Computed values

formula & symmetry & system & functional & remark & result \\
\hline
lone Ag adatom on a suspended 1H-MoS$_2$ sheet, one layer thick, with a 21.8° tilt boundary of pentagons and heptagons with S-S bonds & - & adsorbed state, 120-atom supercell of the sheet & HSE06+rVV10 on r2SCAN+rVV10 geometries & the cell has a second, opposite boundary; the spin state depends on the k-mesh & highest occupied eigenvalue aligned to the electrostatic vacuum potential on the atom's side -5.54 eV; ε$_{LUMO}$ relative to E$_{vac}$ on the atom's side -5.16 eV \\
bare Cu(111) slab & - & reaction C6H4N3* + H2 → benzotriazole + H* at a full inhibitor layer of benzotriazole (bound by benzotriazole → C6H4N3* + ½ H2; 4.7 per nm²), cell footprint 1.48 nm² & rev-vdW-DF2//r2SCAN+rVV10 & r2SCAN+rVV10 missed its lab check on layers' densities and losses; other bonds change too & ΔE$_{rxn}$ (separated reactants → separated products) 0.77 eV; product desorption energy 1.15 eV \\
P21/c Hf$_{0.5}$Zr$_{0.5}$O$_2$ co-doped with 6.25% La and 3.12% Ti on the cation sublattice, charge-compensated by vacancies on 1.56% of O sites & - & relaxed lattice parameters and positions (zero stress), one Zr$_{15}$Hf$_{14}$La$_2$TiO$_{63}$ SQS, no configurational averaging & r2SCAN+rVV10 & not checked against measurements & VRH bulk modulus 164 GPa; shear modulus (Voigt–Reuss–Hill average) 88 GPa \\
InGaZnO$_4$ (amorphous) & - & O atom (bonded to 4 In; 3.59 Å from the defect) at an O vacancy (charge 0; the missing O was bonded to 1 In and 2 Zn; nearest metals Zn at 1.9 Å, In at 1.9 Å, Zn at 2.3 Å, Ga at 2.8 Å and Ga at 3.0 Å) & HSE06 on r2SCAN geometries & such values missed their lab check; a learned potential made the glass & ¹⁷O NMR quadrupolar coupling parameter C_Q 3.53 MHz \\
B2 NiAl & No. 221 & substitutional iridium impurity at the aluminum site (IrAl) & RPBE & not checked against measurements & defect relaxation volume 1.8 Å³; rate of change of formation energy with (001) in-plane biaxial tensile strain -12 meV/%; slope of defect formation energy vs. axial tensile strain, uniaxial stress in the [100] direction -4 meV/% \\
F⁻-induced Si–Ge bond scission in the SiGe model cluster Si(GeH$_3$)F$_2$-GeH$_3$ in water & - & 3 extra explicit H2O, [etchant] = 1 M, associative pathway & PBE0-D3(BJ)/SMD//B3LYP-D4 & this method missed its lab check; no saddle was found, so a constrained structure stands in for it & G$_{rel}$ of the 1st TS (forming Si–F bond, 25 °C, zero at separated reactants) 34.1 kJ/mol \\
Nb & No. 229 & freestanding [111]-oriented nanowire, 0.57 nm in diameter,, 4 atoms per unit cell, T = 300 K, transport along the wire axis & RPBE on rescaled r2SCAN geometries & not checked against measurements & G$_{ball}$ 4.52 G₀; Sharvin conductance per unit area 1.36 ×10¹⁵ S/m²; per-area ballistic conductance ratio (G/A)/(G/A)_bulk 0.739; bulk-normalized conductivity (CRTA, same τ as bulk) 0.537; majority-spin fraction of the ballistic conductance 56 % \\
RP Sr$_2$TiO$_4$ & - & (001) film clamped to the lattice of SrMoO3, space group Fmm2 & DFT (PBEsol) & not checked against measurements; its symmetry isn't settled & lowest optical phonon frequency ω(Γ) for the 28-atom cell with no LO-TO correction 25 cm⁻¹; maximum zone-center optical frequency ω$_{max}$ for the 28-atom cell excluding LO-TO splitting 761 cm⁻¹ \\
bare α-Al2O3(0001) & - & surface O atom (bonded to 2 Al, and to Si of the adsorbate; 0.2 Å above the adsorbate-free surface's top heavy atom) beside reacted SiH4 (split into SiH3 (on Al and O) and H (on Al)), coverage 0.73 per nm² & r2SCAN+rVV10 & other products may be lower & shortest O–Al bond 1.87 Å; longest O–Al bond length 1.94 Å; surface–adsorbate O–Si bond length 1.70 Å \\
gaseous CF2CFCF2⁻ & - & singlet, anion of: pentafluoroallyl radical & ωB97X-D3(BJ) & - & min. signed Hirshfeld charge on one F atom -0.21 e; highest q$_{Hirshfeld}$ among the F atoms -0.09 e; min. signed Hirshfeld charge on one C atom -0.23 e; highest q$_{Hirshfeld}$ among the C atoms 0.03 e \\
amorphous HfO$_2$ surface with an OH density of 6.7 nm⁻² & - & reaction O-H* + Zr(NMe2)4 → O-Zr(NMe2)3* + HNMe2 (Zr(NMe2)4 = tetrakis(dimethylamido)zirconium), 1.19 nm² supercell, gas pressure 10 Pa & transition-state theory on rev-vdW-DF2//r2SCAN+rVV10 & not checked against measurements; an upper limit; one patch of a glass that a learned potential made; with estimated vibrations & E$_a$ for desorption of the gaseous product (Arrhenius, 250 °C) 0.80 eV; log10 of the desorption rate constant of the gaseous product in s⁻¹ at 250 °C 11.5 \\
ligand substitution [Ni(H$_2$O)$_6$]²⁺ + CHO$_2$⁻ ⇄ [Ni(CHO$_2$)(H$_2$O)$_5$]⁺ + H$_2$O in aqueous medium & - & ligand, in any protonation state: formate & ωB97M-V/SMD//B3LYP-D4 with 12 explicit outer waters & this method missed its lab check; the method's mean absolute error on like measurements is 1.8 log units & log K for binding at 25 °C 4.7; standard Gibbs energy of reaction (Δ$_r$G°) at 25 °C -26.7 kJ/mol \\
Ge(001)-(2×1) with all other surface sites capped by H & - & reaction Br* + H* → HBr(g) (recombinative desorption) at neighbouring atoms of two dimers in one row (Ge-Br and Ge-H), cell cross-section 2.56 nm² parallel to the surface & HSE06-D3(BJ)//r2SCAN+rVV10 & r2SCAN+rVV10 missed its lab check on barriers; no saddle was found & forward reaction barrier, E$_a$,fwd 2.58 eV \\
initially bare β-Si3N4(10-10), after adsorbing 9.1 Cl per nm² & - & 1.32 nm² cell & r2SCAN+rVV10 & a rebuilt layer, which a real surface needn't reach & avg. Bader partial charge prior to modification, surface N binding 1 added Cl -2.28 e; mean atoms-in-molecules (AIM) Bader charge after the modification for surface N having 1 added Cl in its coordination shell -1.69 e; avg. N-Si back bond length, surface before modification, intact bonds, surface N with 1 added Cl 1.614 Å; mean interatomic distance along intact N–Si back bonds in the modified surface, for surface N binding 1 added Cl 1.726 Å \\
amorphous indium gallium oxide (1:2 In:Ga) with one O replaced by Cl & - & on a threefold O site with Ga (1.84, 1.88 Å) and In (2.17 Å) neighbors in the defect-free host, Fermi energy at the conduction band edge, with respect to ½Cl$_2$ and ½O$_2$ & HSE06 (relaxed in HSE06) & a learned potential made the glass; not checked against measurements; one site in one model & formation energy in charge state +1 2.33 eV \\
adsorption system of SiH$_3$(NiPr$_2$) on hydroxylated Y$_2$O$_3$(111) (bixbyite), 3.1 bridging OH nm^-2 & - & undissociated, 0.52 molecules/nm² & rev-vdW-DF2//r2SCAN+rVV10 & not checked against measurements & energy of adsorption, negative when adsorption is favorable -1.12 eV \\